gold, (311)-oriented slab, t ≈ 9 Å, outermost Au atoms replaced with Pt / PBEsol / density of states within about 0.2 eV of the Fermi energy 0.572 states/eV per atom
WSeTe [P63mc], nanosheet, 2 ML / rVV10 / average nearest-neighbor distance ⟨dNN⟩ 2.645 Å / thickness between the outermost atoms 10.40 Å / average interlayer spacing 6.870 Å
rhombohedral bismuth(III) selenide, nanosheet, 1-layer slab / PBE+D3(BJ) / ionization potential 5.94 eV
In4TeSe2S, sheet / LDA (remark: doubtful: it includes the strain energy of another functional's geometry) / enthalpy of mixing from the two-dimensional end members In4Se3S and In4Te3S of the same structure type 1.316 meV/atom
WMoS2Se2 [Cm], nanosheet, 3 ML / LDA (remark: doubtful) / electron affinity χ 4.37 eV
auricupride (AuCu3) / PBE / a-axis length 3.784 Å [measured: a = 3.754 Å (ordered, chemically ordered, synchrotron powder XRD)]
ZrTiNO [R3m], point defect Ti(Zr) (q = 0), supercell size: 28 atoms / rev-vdW-DF2 / density of states within about 0.4 eV of the Fermi energy 0.425 states/eV per atom
copper indium selenophosphate [P-31c], nanosheet, 1-layer slab / PBEsol+D3(BJ) (remark: doubtful: it includes the strain energy of another functional's geometry) / E_form -0.02 eV per atom
HfTi3C2N2 [Pm], Zr substituting for Ti (site 3 of 3), 1 in 12 / r²SCAN / a-axis length 5.376 Å / b lattice parameter 3.106 Å / unit-cell edge length c 5.390 Å / average bond length at the dopant site (6 nearest neighbors) 2.219 Å / ΔV_atom/V_atom 1.976 %
Zn5Se4Te [R3m], (11-20) surface, 6.0 Å film / SCAN (remark: doubtful: it includes the strain energy of another functional's geometry) / surface energy σ 0.41 J/m2
lead cadmium selenide PbCdSe2 [Pmn21], (100)-oriented surface, film thickness 8.1 Å / PBEsol / ionization potential 5.21 eV
aluminum, (10-10)-oriented slab, t ≈ 7 Å, outermost Al atoms replaced with Ag / PBE / work function 4.27 eV